DFT results

compound & symmetry & system & functional & remark & result \\
\hline
Sc2SbS & C2/m & - & DFT (r2SCAN) & - & mean atomic volume 21.3 Å^3/atom \\
hexagonal YRu & No. 194 & - & DFT (LDA) & - & mean density of states in a window of roughly ±0.2 eV centred on E_F 0.444 states/eV per atom; average v_F 6.277 10⁵ m/s \\
orthorhombic ordered Ba0.5Sr0.5HfO3 & No. 44 & - & DFT-PBEsol & - & mean atomic volume 13.9 Å^3/atom \\
monoclinic TiGeO4 & No. 13 & - & DFT (LDA) & - & computed band-gap energy 2.22 eV \\
Cs2Al2SeS3 & Pm & - & DFT-PBEsol & - & mean atomic volume 34.2 Å^3/atom \\
RbHI2 & I4/mcm & on the lattice of CsHI2 & sX-LDA & without LO-TO splitting & highest-frequency Γ mode without LO–TO splitting 690 1/cm \\
Lu3AsS2 & P-3m1 & - & DFT-PBEsol & - & elastic stiffness c33 154.1 GPa; elastic stiffness c44 88.84 GPa; direction-averaged ω_p 5.231 eV; Drude plasma frequency for light polarized in the basal plane 5.438 eV; Drude plasma energy ħω_p along the c axis 4.791 eV; direction-averaged ρλ 14.77 10⁻¹⁶ Ω m² \\
CsKPdSi2 & P-6m2 & - & MACE-MPA-0 (machine-learned potential) & - & E_form 0.08 eV per atom \\
rhombohedral Ge2Sb2Se5 & No. 160 & - & DFT (LDA) & doubtful: the gap is so narrow that the bands may be crossed or inverted & computed direct band gap 0.299 eV \\
triclinic YLuB2 & No. 2 & - & DFT (r2SCAN) & - & average distance d_avg from Lu to the 6 nearest atoms 2.622 Å \\
BaMg3O4 & Cmmm & - & hybrid DFT (HSE06) & - & density 4.633 g cm⁻³; average distance from each atom to its closest neighbor 2.219 Å; lattice parameter a 6.598 Å; cell parameter along the b axis 9.261 Å; c-axis lattice parameter 3.218 Å; average nearest-neighbor distance at the 6-coordinate Mg site 2.254 Å \\
Ti2SSeTe2 & P3m1 & on the lattice of Hf2SSeTe2 & DFT (LDA) & - & mean density of states in a window of roughly ±0.4 eV centred on E_F 0.696 states/eV per atom \\